First-principles data

Cd2 Ni3 Sn2 (C2/m) | MACE-MPA-0 (machine-learned potential) | shear modulus (Hill average) 28.60 GPa | Young's modulus (Hill average) 76.88 GPa
O2 S1 Zn3 (Cmc21), (110)-oriented surface, film thickness 5.1 Å | rev-vdW-DF2 (remark: doubtful: it includes the strain energy of another functional's geometry) | surface energy 0.74 J/m²
ordered W0.8Mo0.2 (Fmmm), (010)-oriented surface, film thickness 8.9 Å | optB88-vdW | work function 4.57 eV
Br2 Ge1 La2 (R-3m), 2D form, 1-layer-thick film | r²SCAN+rVV10 | electron affinity 4.25 eV
MoReS4, neutral S vacancy (next to 2 Mo and 1 Re) in a sheet, 36-atom cell | PW91 | density of states within about 0.4 eV of the Fermi level 0.346 states/eV per atom
CoCu2Al (R-3m), neutral Al vacancy, 36-atom cell | GGA-PBEsol | density of states within about 0.4 eV of the Fermi level 0.683 states/eV per atom | spin polarisation near the Fermi level -46.34 % | net spin moment of the cell 14.13 μB | largest spin moment on one atom 1.635 μB
Mn3 Pt1 (P63/mmc) | r²SCAN | density of states at the Fermi level 0.449 states/eV per atom
C1 Ge1 Si2 (P-4m2) | r²SCAN (remark: doubtful: it includes the strain energy of another functional's geometry) | energy of mixing from SiGe and SiC in the F-43m structure 454.3 meV/atom
BaSrF2I2 (R-3m), (11-20) surface, 8.5 Å film | GGA-PBEsol | mean distance to the nearest neighbour 2.831 Å | distance between the film's outermost nuclei 8.023 Å | shortest distance between two atoms 2.318 Å
Ga1 In1 Mg1 O4 (R3m), (11-20)-oriented surface, film thickness 6.7 Å | PET-OMat-S (machine-learned potential) | surface energy 1.08 J/m²
Lu1 Ru2 Si2 (I4/mmm), neutral lutetium antisite on the ruthenium site (LuRu), simulation box of 25 atoms | GGA-PBE | density of states within about 0.4 eV of the Fermi level 0.524 states/eV per atom
ordered Cs0.5Rb0.5TlBr0.5Cl2.5 (Imm2) | PBEsol+D3(BJ) (remark: doubtful: the cell and its end members may not have kept one structure) | energy of mixing from Cs2Tl2BrCl5 and Rb2Tl2BrCl5 in the I4mm structure 0.353 meV/atom
rock-salt TiN (Fm-3m), neutral Ti vacancy, 32-atom cell, Ti-rich | PET-OMat-S (machine-learned potential) | formation energy 3.36 eV
copper chromium disulfide (R3m) | GGA-PBEsol | magnetic moment 0.75 μB per atom
Hf2 O8 Si1 Ti1 (Cmm2), neutral oxygen vacancy (VO) (site 3 of 4), 24-atom host supercell, chemical potentials taken from the elemental phases | GGA-PBE | formation energy 5.76 eV
ordered LiBr0.25Cl0.75 (Pm-3m) | GGA-PBE | elastic Debye temperature 353.5 K
ZrSSe (P-3m1), sheet, 1 layer | DFT-LDA (remark: doubtful) | ionization energy 5.87 eV
β-tin silicon, (001)-oriented surface, film thickness 7.9 Å | r²SCAN | calculated band gap 0.00 eV; vs expt.: bulk Si (diamond-type): band gap 1.1 eV (indirect)
zircon-type lutetium arsenate, molybdenum atom occupying an arsenic lattice site (MoAs), site fraction 1/8 | r²SCAN | net spin moment of the cell 1 μB | largest spin moment on one atom 0.422 μB
ordered CuIn0.5Ga0.5Se2 (I-4), germanium atom occupying a gallium lattice site (GeGa), site fraction 1/4 | PET-MAD-S 1.6+D3(BJ) (machine-learned potential) | substitution energy 1.65 eV
Co1 Ni1 Si4 (I41/amd), (110)-oriented surface, film thickness 7.6 Å | rev-vdW-DF2 | density of states within about 0.2 eV of the Fermi level 0.379 states/eV per atom
Al5 W1 (P6322), indium atom occupying an aluminum lattice site (InAl) (site 2 of 3), site fraction 1/30 | DFT-LDA | density of states within about 0.4 eV of the Fermi level 0.195 states/eV per atom
Ge4 Ti1 V1 (F222) | GGA-PBEsol | density of states within about 0.2 eV of the Fermi level 0.460 states/eV per atom
Ba3 Cd1 F8 (Pm), neutral fluorine vacancy (VF) (site 6 of 8), 24-atom host supercell, chemical potentials taken from the elemental phases | GGA-PBEsol | formation energy 5.59 eV
Al1 K1 Te2 (I4/mcm), germanium atom occupying an aluminum lattice site (GeAl), doped at 1 in 8, biaxially strained by -2% in the (001) plane | PBE+D3 (remark: doubtful: it includes the strain energy of another functional's geometry) | substitution energy 1.57 eV
C3 Nb1 Si2 (P3m1), neutral carbon antisite on the silicon site (CSi) (site 1 of 2), simulation box of 24 atoms | GGA-PBE | density of states within about 0.4 eV of the Fermi level 0.280 states/eV per atom
beta-gallium oxide (C2/m), (110)-oriented surface, film thickness 9.0 Å | PBE+D3(BJ) | electron affinity 4.95 eV; vs expt.: Ga2O3 (C2/m): electron affinity 4 eV
cubic rhenium trioxide, tantalum atom occupying a rhenium lattice site (TaRe), 12.5% Ta doping | GGA-PBE | lattice constant a 3.810 Å | mean distance from the doped site to its 6 nearest neighbours 1.954 Å | change in volume per atom 1.218 %
B20 cobalt monogermanide (P213), (001)-oriented surface, film thickness 7.0 Å | GGA-PBEsol (remark: doubtful: it includes the strain energy of another functional's geometry) | surface energy 1.61 J/m²
AuGaTe2 (P3m1) | PBE+D3(BJ) | density of states within about 0.2 eV of the Fermi level 0.358 states/eV per atom
Cd1 Mn1 Se1 Te1 (Cm), antimony atom occupying a selenium lattice site (SbSe), site fraction 1/8 | GGA-PBEsol | lattice constant a 7.494 Å | lattice constant b 4.369 Å | lattice constant c 7.473 Å | mean distance from the doped site to its 4 nearest neighbours 2.700 Å | change in volume per atom 0.884 %
Cr2O3 (R-3c), neutral F interstitial, 40-atom cell | vdW-DF2 | net spin moment of the cell 1 μB | largest spin moment on one atom 2.510 μB